Computed values

Pd9Te4(001) surface (P21/c), Te-terminated, with Pd4Te beneath by DFT (r2SCAN) => work function 4.68 eV
AlGaSn2Sr3(011) surface (Imm2), Sr-terminated, with Sr, Sn and Ga beneath by DFT (r2SCAN) => work function 2.88 eV
half-Heusler NiSbZn(111) surface, Sb-terminated, with Ni beneath by DFT (r2SCAN) => work function 4.75 eV
AuGaHf(10-11) surface (P-6m2), terminated by half a layer of Au, with Hf beneath by DFT (r2SCAN) => work function 4.22 eV
L11 CuPt(0001) surface, Pt-terminated, with Cu beneath by DFT (r2SCAN) => work function 5.70 eV
AlVW2(111) surface (Ama2), terminated by half a layer of Al, with VW beneath by DFT (r2SCAN) => work function 4.53 eV
B6Co21Ga2(100) surface (Fm-3m), terminated by half a layer of Ga, with B beneath by DFT (r2SCAN) => work function 4.56 eV
O11V6(103) surface (P-1), terminated by 2 O, with 2 O and 2 O beneath by DFT (r2SCAN) => work function 5.11 eV
antiperovskite Mn3AgN (Pm-3m), (111) surface, ending in Mn3Ag over N by DFT (r2SCAN) => work function 4.38 eV
InMnPd6(112) surface (P4/mmm), InMnPd6-terminated, with InMnPd6 beneath by DFT (r2SCAN) => work function 4.73 eV
BiGeLa4Te2(001) surface (P2/m), terminated by half a layer of BiTe, with 2 La beneath by r²SCAN+rVV10 => work function 4.54 eV
PrYbSe3 (Cmcm), (021) surface, ending in half a plane of Yb over Se by r²SCAN+rVV10 => work function 6.12 eV
GeSn(0001) surface (P63mc), Ge-terminated, with Sn beneath by DFT (r2SCAN) => work function 4.90 eV
antiperovskite Mn3NPd(111) surface, Mn3Pd-terminated, with N beneath by DFT (r2SCAN) => work function 4.46 eV
CCr2SiY(112) surface (Cmcm), Cr-terminated, with Si beneath by DFT (r2SCAN) => work function 4.07 eV
CuAu-type CuInSe2(100) surface, InSe-terminated, with CuSe beneath by r²SCAN+rVV10 => work function 4.50 eV; vs measured: CuInSe2 (chalcopyrite, I-42d): work function = 5.2 eV